{"compound": "AlFI2* on Al-terminated NiAl(100)", "method": "RPBE//rev-vdW-DF2", "remark": "the same calculation in rev-vdW-DF2 missed its lab check", "binding energy to the surface (negative if bound) [eV]": -2.05, "formation energy (reference phases: Al(s), HF(g), HI(g), H2(g)) [eV]": -5.00}
{"compound": "HZO (HfZrO4)", "space_group": "Pc", "system": "substitutional C impurity at the O site next to a substitutional Si impurity at the Hf site, polar orthorhombic phase, Hf and Zr in alternate (001) planes, charge +2, at a 4-fold site of O, C1 symmetry, local vibrational mode: the highest of 3", "method": "PBEsol at r2SCAN's lattice", "remark": "its lab check passed, but had no case like this", "harmonic vibrational frequency [cm-1]": 992}
{"compound": "gaseous SiH(OH)3", "system": "name: trihydroxysilane", "method": "G0W0@ωB97X-D3(BJ)//ωB97X-D3(BJ)", "BE of occupied level 7 (levels counted from the highest, degeneracies grouped) [eV]": 15.2, "BE of occupied level 8 (levels counted from the highest, degeneracies grouped) [eV]": 18.2, "BE of occupied level 9 (levels counted from the highest, degeneracies grouped) [eV]": 19.9}
{"compound": "amorphous indium gallium zinc oxide with an atomic ratio of In:Ga:Zn = 2:3:1", "system": "In atom (with a share of the trapped electrons; neighbours O at 2.12, 2.15, 2.23 and 2.42 Å; nearest metal In at 2.95 Å; 1.82 Å from the defect) at an O vacancy with one H 3.4 Å away (charge -1; as H on metal; the missing O was bonded to 2 In, 1 Ga and 1 Zn; the metals nearest to the vacant site are In at 1.5 Å, In at 1.8 Å, In at 2.6 Å, In at 2.8 Å and Ga at 3.4 Å)", "method": "LAK ΔSCF on r2SCAN geometries", "remark": "not checked against measurements; a learned potential made the glass; metals trap two of the electrons, and in HSE06 such forms are almost never as stable as charge +1; without the cell's charged background, about 0.2 eV higher per unit of positive charge", "In 3d core-level binding energy shift relative to the In average in the defect-free film [eV]": 0.22}
{"compound": "clean α-Al2O3(0001) surface", "system": "band of the Al-O stretch of O bonded to three Al and Hf (mixed with the antisymmetric Al-O stretch of O bonded to three Al and Hf; Hf-O stretch of O bonded to three Al and Hf; one mode per cell) at the reacting site after the step HfCl4 → HfCl3* + Cl*, lateral cell size 1.4 nm²", "method": "GGA-PBEsol", "remark": "such values missed their lab check in r2SCAN+rVV10; other bonds also changed, which the equation doesn't show; the product may have lower forms", "harmonic frequency [cm-1]": 743}
{"compound": "cubic yttrium oxide", "space_group": "Ia-3", "system": "substitutional Zr impurity at the Y site next to an O-site vacancy, ground-state structure at each charge state q", "method": "HSE06", "remark": "not checked against measurements", "formation energy change ΔE_form at the VBM for defect charge +1 and a -1.5% hydrostatic change in cell volume [meV]": -82, "formation energy change ΔE_form at the VBM for defect charge +1 and a +1.5% hydrostatic change in cell volume [meV]": 74, "formation energy relative to the unstrained crystal at -2% biaxial strain in the (001) plane, most stable orientation, defect charge +1, Fermi energy at the valence band edge [meV]": -101, "formation energy relative to the unstrained crystal at +2% biaxial strain in the (001) plane, most stable orientation, defect charge +1, Fermi energy at the valence band edge [meV]": 140, "E_form(ε = -1%) − E_form(ε = 0), uniaxial σ ∥ [110], q = +1, E_F = E_V, lowest-energy orientation [meV]": -35, "E_form(ε = +1%) − E_form(ε = 0), uniaxial σ ∥ [110], q = +1, E_F = E_V, lowest-energy orientation [meV]": 6}
{"compound": "niobium trialuminide (NbAl3)", "space_group": "I4/mmm", "system": "(101) face, D022 structure, stepped termination, 17.5 Å slab, in-plane cell a = 5.07 Å, b = 7.42 Å, γ = 73°, Al site 0.74 Å beneath the outermost atom", "method": "r²SCAN", "remark": "r2SCAN probably overstates the clean faces' magnetism", "partial charge from Bader analysis [e]": 0.02, "nearest-neighbour Al-Al distance [Å]": 2.685, "atomic magnetic moment [Bohr magnetons]": 0.01}
{"compound": "Nb3 adsorbed on single-layer 1T-PtSe2", "system": "lowest-energy flat-lying configuration", "method": "r2SCAN+rVV10", "shortest intracluster Nb–Nb distance [Å]": 2.59, "minimum distance to surface Se atoms [Å]": 2.48, "total Bader charge of the cluster [e]": 2.25, "Hirshfeld-partitioned net spin moment on the supported cluster [Bohr magnetons]": 1.0, "cluster adhesion energy referenced to the unrelaxed gas-phase cluster in its supported shape (positive means bound) [eV]": 6.74}
{"compound": "amorphous indium gallium oxide with an atomic In:Ga ratio of 1:1", "system": "O atom (of those within 4 Å) whose 1s level changes most at an O vacancy holding one H (charge -1; with two electrons trapped on metals)", "method": "LAK on r2SCAN geometries", "remark": "such values missed their lab check; a learned potential made the glass; some sites may ionize in a larger cell; some sites aren't minima in HSE06; some sites include a lasting rearrangement of the glass; most sites are probably less stable than at charge +1", "mean magnitude of the ¹⁷O quadrupolar coupling constant C_Q over the 6 sites coordinated by 3 In and 1 Ga [MHz]": 2.49, "mean magnitude of the ¹⁷O quadrupolar coupling constant C_Q over the 8 sites coordinated by 1 In and 2 Ga [MHz]": 4.60}
{"compound": "β-ZrF4 (-111) surface", "system": "ligand transfer F* + SnCl4 → Cl* + SnFCl3, which hands Cl to a top Zr atom (originally bonded to 6 F), lateral cell area of 1.80 nm²", "method": "HSE06-D3(BJ)//r2SCAN+rVV10", "remark": "r2SCAN+rVV10 missed its lab check on barriers; a lower path may exist; the saddle may be that of another motion", "barrier height measured from the adsorbed state [eV]": 0.75, "transition-state energy relative to the separated reactants [eV]": 0.11, "activation energy of the reverse reaction, measured from the adsorbed products [eV]": 0.28, "max_(i<j) (E_j − E_i) along the reaction path, including desorption [eV]": 1.27}
{"compound": "interstitial hydrogen just below the Al/Ru-terminated (110) surface of RuAl", "system": "areal hydrogen concentration 1.3 nm⁻², lowest-energy configuration with the atom 2.15–4.3 Å below the surface", "method": "rev-vdW-DF2", "signed vertical distance of H above the clean slab's top atoms [Å]": -3.59, "shortest H–Ru distance [Å]": 1.68, "shortest H–Al distance [Å]": 1.84, "net charge on hydrogen (Bader partitioning) [e]": -0.50}
{"compound": "bare tetragonal SrTiO3(001), SrO-ended, after 2.5 O per nm² were each replaced by 2 Cl", "system": "reaction O(surface) + Cl2(g) → 2 Cl(surface) + 1/2 O2(g), lateral cell area of 1.21 nm²", "method": "r2SCAN+rVV10", "remark": "not checked against measurements; a rebuilt layer, which a real surface needn't reach", "cumulative average reaction energy up to this coverage, starting from zero [eV]": -2.56}
{"compound": "amorphous In-Ga-Zn oxide (In:Ga:Zn = 10:1:1)", "system": "In atom (bonded to 6 O; 2.90 Å from the defect) at interstitial H (charge +1; as a hydroxyl; nearest metals In at 2.7 Å, In at 2.7 Å, In at 2.9 Å, Zn at 3.1 Å and In at 3.1 Å)", "method": "r²SCAN", "remark": "such values missed their lab check, which had only other elements; a learned potential made the glass; the sign means little, as η is near 1", "C_Q (e²qQ/h) of ¹¹⁵In [MHz]": 180, "electric-field-gradient (EFG) asymmetry η": 0.98}
{"compound": "intermetallic Ni2Al3", "space_group": "P-3m1", "system": "vacancy-assisted W migration, on the Al sublattice, in a pair with one Al vacancy", "method": "optB86b-vdW on r2SCAN geometries", "remark": "not checked against measurements", "E_b(solute–vacancy), with E_b > 0 for attraction [eV]": 0.11}
{"compound": "molybdenum thermal ALD on the Mo(110) surface by alternating Mo(CH2CHCHCH2)3 and CH3CH2OH pulses", "system": "doses: 10 Pa for 2 s then 100 Pa for 10 s, with 5 s purges", "method": "a mean-field microkinetic model on optB88-vdW//rev-vdW-DF2 (worse than guessing on published processes)", "remark": "this model missed its lab check; the precursor already loosens a ligand as it lands; the model has no sink for the precursor's carbon, so any that stays limits growth; no growth of Mo, with solid MoC favoured; that may be false, as this functional puts deposition too far uphill", "net areal density of Mo atoms added per cycle at 100 °C [atoms/nm²]": 0.00}
{"compound": "trimolybdenum silicide (Mo3Si)", "space_group": "Pm-3n", "system": "interstitial Br, lowest-energy site, Br coordinated by 1 Si and 3 Mo, host Si pushed off lattice sites, Br from HBr with H2 released", "method": "r²SCAN", "remark": "not checked against measurements; the small cell strains the interstitial, raising its energy", "heat of solution without zero-point correction [eV]": 10.62, "zero-point-corrected energy of solution ΔE_sol [eV]": 10.64}
{"compound": "clean m-HfO2(001)", "system": "surface O atom (bonded to 2 Hf, and to Si of the adsorbate; 0.1 Å below the adsorbate-free surface's top heavy atom) beside intact adsorbed trisilylamine, coverage 0.95 × 10¹⁴ cm⁻²", "method": "r2SCAN on r2SCAN+rVV10 geometries", "remark": "the surface is metastable, as it has a lower form; at best metastable, as a reacted form is lower; a bond of the surface opens", "ground-state partial charge on O from Bader analysis [e]": -1.49, "final-state Bader charge of O, including the core-hole charge [e]": -0.88}
{"compound": "isolated slab of 6 cation layers cleaved from bulk rutile TiO2 (P42/mnm) along the (110) plane", "system": "p(2×1), clean surfaces, 1 Ce on Ti sites per 38 Å², dopants in the top cation layer", "method": "r2SCAN+rVV10", "remark": "not checked against measurements", "site-averaged cerium effective coordination number": 4.8, "mean Ce–ligand bond length [Å]": 2.163, "average atoms-in-molecules (AIM) charge on cerium [e]": 2.35, "bond-vector change averaged over bonds far from the dopants [Å]": 0.01}
{"compound": "SiO2 (amorphous, ordinary density, from bond switching)", "system": "reaction Si-O + HBr → Si-Br + H-O of one molecule with one Si-O bond, at the TS for cleavage of one typical Si–O bond (length 1.61 Å, Si–O–Si angle 146°, Si center bound to 4 O, departing O to 2 Si)", "method": "r2SCAN+rVV10", "remark": "the glass is a bond-switching model; the attacked bond doesn't fully break", "QTAIM charge of the attacked Si center [e]": 3.20, "Bader charge on the leaving O atom [e]": -1.54, "Bader charge q of the Br from the incoming molecule [e]": -0.59, "Bader charge on the transferred H atom [e]": 0.58}
{"compound": "indium gallium zinc oxide (ZnInGaO4)", "space_group": "R3m", "system": "substitutional Pt impurity at the Ga site, ordered model, q = -1, Pt relaxed off-site", "method": "GGA-PBEsol", "remark": "its small supercell probably lowers the symmetry", "Pt–O distance for the 2 nearest O atoms among the neighbors of Pt and of its initial site [Å]": 1.99, "Pt–O stretching force constant for the 2 nearest O atoms among the neighbors of Pt and of its initial site [eV/Å²]": 14.8, "d(Pt–O) for the 3rd closest O neighboring Pt or its starting site [Å]": 2.02, "radial force constant for the 3rd shortest Pt–O contact (counting O atoms neighbouring Pt or its unrelaxed site) [eV/Å²]": 11.3, "distance r(Pt–O) to the 4th nearest O (counting atoms neighbouring Pt or its site before relaxation) [Å]": 2.04, "Pt–O bond-stretching force constant (4th closest O atom among the neighbours of Pt and of its original site) [eV/Å²]": 11.0}
{"compound": "2H-tungsten diselenide", "system": "substitutional N impurity at the Se site next to a Se-site vacancy, 2H polytype, at the measured lattice, charge +1, C3v symmetry, local vibrational mode: the 2nd highest of 2", "method": "HSE06", "harmonic vibrational frequency [cm-1]": 431}
{"compound": "amorphous indium gallium zinc oxide with an atomic ratio of In:Ga:Zn = 1:1:2", "system": "O atom (bonded to 2 In and 2 Zn; 3.16 Å from the defect) at interstitial H (charge -1; as H on metal; nearest metals Zn at 1.6 Å, In at 1.9 Å, Ga at 2.5 Å, Ga at 3.0 Å and Ga at 3.4 Å)", "method": "r²SCAN", "remark": "not checked against measurements; a learned potential made the glass; usually not the lowest form at this charge; includes a lasting rearrangement of the glass; without the cell's charged background, about 0.2 eV higher per unit of positive charge; with the core hole its sign may differ", "initial-state O 1s binding energy relative to the average for oxygen in the defect-free film [eV]": 0.01, "ΔE_B(O 1s, initial state) with respect to the same site in the defect-free cell [eV]": 0.10}
{"compound": "amorphous Ga-Zn oxide (Ga:Zn = 1:1)", "system": "Ga atom (with a share of the trapped electrons; neighbours O at 1.90, 1.90 and 1.92 Å; nearest metal Zn at 2.34 Å; 1.37 Å from the defect) at an O vacancy (charge 0; the missing O was bonded to 2 Ga and 1 Zn; nearest metals Ga at 1.4 Å, Zn at 1.9 Å, Ga at 2.0 Å, Ga at 3.3 Å and Ga at 3.4 Å)", "method": "r2SCAN ΔSCF", "remark": "not checked against measurements; a learned potential made the glass", "Ga 2p core-level binding energy shift relative to the Ga average in the defect-free film [eV]": -0.98}
{"compound": "Si–Si bond cleavage by water in the Si cluster model Si(SiH3)(OH)2-SiH3 in the aqueous phase", "system": "1 extra explicit H2O, pure water, associative mechanism", "method": "ωB97M-V/SMD//B3LYP-D4", "remark": "this method missed its lab check", "ΔG‡(25 °C, largest rise from reactants or any earlier minimum) [kJ mol⁻¹]": 111.6, "log10 of the Eyring rate constant per bond (s⁻¹) in pure water at 25 °C": -6.8}
{"compound": "anatase (titanium dioxide)", "system": "substitutional Mg impurity at the Ti site, M_tot = 1 μ_B at q = -1, M_tot = 0 μ_B at q = -2", "method": "HISS", "remark": "one charge is never the lowest (negative U); the host also self-traps holes; such values missed their lab check", "vertical hole photoionization energy of the defect in charge state -1 [eV]": 3.35}
{"compound": "amorphous indium zinc oxide with an atomic In:Zn ratio of 1:1", "system": "O atom (bonded to 2 In and 2 Zn; 2.91 Å from the defect) at an O vacancy (charge 0; the missing O was bonded to 2 In and 2 Zn; nearest metals Zn at 1.7 Å, In at 1.8 Å, In at 2.1 Å, Zn at 2.3 Å and Zn at 3.0 Å)", "method": "LAK on r2SCAN geometries", "remark": "such values missed their lab check; a learned potential made the glass", "¹⁷O C_Q [MHz]": 3.22}
{"compound": "GaN(0001), with NH2 on three in four of the top Ga atoms and NH3 on the rest, after adsorbing 3.8 HF per nm²", "system": "reaction HF(g) → HF(surface, split or whole), 1.05 nm² cell", "method": "HSE06//r2SCAN+rVV10", "remark": "not checked against measurements; the polar slab has an unscreened field", "cumulative average reaction energy up to this coverage, starting from zero [eV]": -1.34, "mean energy change of the reaction on going from 1.9 nm⁻² to this coverage [eV]": -1.27}
{"compound": "aluminum nitride (AlN)", "system": "substitutional Y impurity at the Al site next to a native N interstitial, ground-state structure at each charge state q", "method": "HSE06", "remark": "not checked against measurements", "minimum principal component of the elastic dipole tensor, charge state +1, Fermi level at the valence band maximum (positive for expansion) [eV]": 25.3, "P_2 (principal elastic dipole components ordered P_1 ≤ P_2 ≤ P_3, positive = expansive), q = +1, E_F = E_VBM [eV]": 28.3, "largest principal elastic dipole component, q = +1, Fermi level referenced to and set at the VBM (positive sign for lattice dilation) [eV]": 37.2}
{"compound": "polar orthorhombic (Pca21) Hf0.5Zr0.5O2 with Ba on 6.25% of the cation sites and compensating vacancies on 3.12% of the O sites", "system": "(111) film at 0% biaxial strain, one quasi-random Hf15Zr15Ba2O62 cell", "method": "r²SCAN", "remark": "not checked against measurements", "a-axis length [Å]": 5.312, "unit-cell dimension along the b axis [Å]": 5.051, "c-axis length [Å]": 5.137}
{"compound": "GeO2 on Ge(001)", "system": "Ge atom (bonded to 4 O at 1.71 to 1.91 Å; 3.2 Å from the defect's centre; 3.2 Å into the amorphous GeO2 from the interface) at an O vacancy (charge 0; 4.9 Å into the amorphous GeO2 from the interface) in a stack", "method": "HSE06", "remark": "one small model of the interface; atoms move off their sites", "ground-state IAO charge of Ge [e]": 1.66}
{"compound": "V_O near the a-Y2O3/a-SiO2 interface", "system": "1.3 Å from interface 1 in a-Y2O3, coordinated by 4 Y", "method": "HSE06", "remark": "one site in one model", "total spin magnetic moment (q = +2) [Bohr magnetons]": 0.00, "d(Y–Y), shortest across the vacancy in the +2 charge state [Å]": 3.76}
{"compound": "ZrCl4(ads) on clean Re(0001)", "system": "associative (non-dissociative) adsorption at 0.95 nm⁻²", "method": "rev-vdW-DF2", "length of the shortest adsorbate-to-surface Zr-Re bond [Å]": 2.71}